How well do first-principles methods describe Sn2SiS4 (P21/c)?

Density: calculated: r2SCAN+rVV10 3.75 g/cm³; rev-vdW-DF2 3.871 g/cm³ | experiment: 3.869 g/cm³ (monoclinic, X-ray density)
Band gap: calculated: DFT (LDA) 1.73 eV; rev-vdW-DF2 1.82 eV; r2SCAN+rVV10 2.09 eV; DFT-r2SCAN 2.09 eV; HSE06@PBE 2.52 eV; DFT-HSE06 2.51 eV | experiment: 2.0 eV (monoclinic)